Computed values

formula	space group	case	functional	result
hafnium nickel silicide (Hf3Ni2Si3)	No. 63	(001) biaxial strain, ε = +2%	DFT-PBE	longest distance from Si to its first shell of neighbours 3.001 Å; strain normal to the (001) plane -1.291 %
Ge2SiC	No. 8	+1.5% [001] uniaxial strain	DFT-r2SCAN	longest distance from Si to its first shell of neighbours 2.446 Å; mean transverse strain -0.306 %
Si8C5Ge3	No. 6	under 5 GPa	DFT-r2SCAN	longest distance from Si to its first shell of neighbours 1.944 Å; change in volume -3.417 %
SnSi2CGe2	No. 44	-	DFT-PBEsol	longest distance from Si to its first shell of neighbours 2.350 Å
cobalt nickel silicide (CoNiSi4)	No. 12	+1.5% [001] uniaxial strain	DFT-PBE	longest distance from Si to its first shell of neighbours 2.780 Å; mean transverse strain -0.441 %
niobium nickel silicide (NbNiSi4)	No. 22	under 4 GPa	DFT-PBE	longest distance from Si to its first shell of neighbours 2.705 Å; change in volume -2.537 %
Sn3GeSi2N8	No. 6	under 2 GPa	DFT-r2SCAN	longest distance from Si to its first shell of neighbours 1.824 Å; change in volume -1.497 %
orthorhombic PtSi	-	+0.5% [100] uniaxial strain	DFT-PBEsol	longest distance from Si to its first shell of neighbours 2.864 Å; mean transverse strain -0.155 %
PtNiSi2	Pmn21	+4.5% biaxial strain in the (010) plane	DFT-PBEsol	longest distance from Si to its first shell of neighbours 2.838 Å; strain normal to the (010) plane -4.188 %
hafnium titanium molybdenum silicide (Hf2TiMoSi4)	No. 47	under 9 GPa	DFT-PBE	longest distance from Si to its first shell of neighbours 2.977 Å; change in volume -5.761 %
Ge3Si5	Amm2	-1.6% uniaxial strain along [010]	DFT (LDA)	longest distance from Si to its first shell of neighbours 2.379 Å; mean transverse strain 0.334 %
Ge11Si	Cm	+0.5% biaxial strain in the (010) plane	DFT-PBEsol	longest distance from Si to its first shell of neighbours 2.430 Å; strain normal to the (010) plane -0.227 %
Hg6Si2O7	No. 12	+0.5% [010] uniaxial strain	DFT-PBEsol	longest distance from Si to its first shell of neighbours 1.655 Å
platinum palladium nickel silicide (Pt3Pd2Ni3Si4)	No. 6	+0.5% [001] uniaxial strain	DFT-PBE	longest distance from Si to its first shell of neighbours 2.775 Å; mean transverse strain -0.183 %
Ge3Si3N8	Pm	-1.5% uniaxial strain along [100]	DFT-PBE	longest distance from Si to its first shell of neighbours 1.777 Å; mean transverse strain 0.426 %
tantalum tungsten silicide (TaWSi4)	No. 12	(010) biaxial strain, ε = +2.4%	DFT-PBE	longest distance from Si to its first shell of neighbours 2.746 Å; strain normal to the (010) plane -1.961 %